DFT results

Cs4CdHgBr2 (space group Amm2) was studied in AM05 (remark: doubtful: it includes the strain energy of another functional's geometry), where its enthalpy of mixing ΔH_mix from the Cmcm end members Cs2HgBr and Cs2CdBr equals -1.681 meV per atom.